Simulation summary

We ran transition-state theory on optB88-vdW//r2SCAN+rVV10 on the reaction CF3COOH → O2CCF3* + H* (opening one of the surface's Si-N bonds) on amorphous Si3N4 with 4.3 NH2 and 4.3 NH per nm² (1.16 nm² cell, gas at 10 Pa) (remark: r2SCAN+rVV10 missed its lab check on sticking probabilities; its edge-sharing tetrahedra may be unusually reactive; one patch of a glass that a learned potential made; the product can fall back, so it assumes a further step that takes 1 s; the slab has a lower form; with estimated vibrations) and found that its base-10 logarithm of the per-site net rate in s⁻¹ at 150 °C, assuming no competing reactions is 3.7, its base-10 logarithm of the per-site net rate in s⁻¹ at 250 °C, assuming no competing reactions is 0.5, its base-10 logarithm of the per-site net rate in s⁻¹ at 350 °C, assuming no competing reactions is -1.8 and its base-10 logarithm of the per-site net rate in s⁻¹ at 450 °C, assuming no competing reactions is -3.4.
We ran transition-state theory on rev-vdW-DF2//r2SCAN+rVV10 on the reaction HfCp(OMe)3 → Hf(C5H5)(OMe)2* + OMe* (HfCp(OMe)3 = (cyclopentadienyl)trimethoxohafnium) at a full inhibitor layer of acetic acid (bound by AcOH → C2H3O2* + ½ H2; 7.6 per nm²) on clean (0001) surface of ruthenium (1.57 nm² periodic slab, gas held at 10 Pa) (remark: not checked against measurements; from a constrained structure, not a true saddle; the final products' energy is unknown; the inhibitors move aside, over an unknown barrier; with estimated vibrations) and found that its base-10 logarithm of the per-site net rate in s⁻¹ at 150 °C, assuming no competing reactions is -53.9, its base-10 logarithm of the per-site net rate in s⁻¹ at 250 °C, assuming no competing reactions is -44.7 and its base-10 logarithm of the per-site net rate in s⁻¹ at 350 °C, assuming no competing reactions is -38.4.